Q: What does DFT-r2SCAN give for 3C-SiC (F-43m) with Pb on 6.25% of the C sites (3.0×10²¹ cm⁻³) (periodic array of neutral dopants, at the undoped r2SCAN lattice, no spin-orbit coupling) (remark: not checked against measurements; the doped cell is a semimetal; the valence band edge is ill-defined)?
A: The theoretical Pb p gap-level centroid, E − E_VBM is 0.83 eV, the theoretical minimum energy of the Pb p in-gap band above the VBM is 0.36 eV, the theoretical top of the lead p in-gap level with respect to the valence-band top is 1.29 eV, the Pb p gap-state occupancy is 100 % and the Pb-atom weight of the Pb p gap level is 32 %.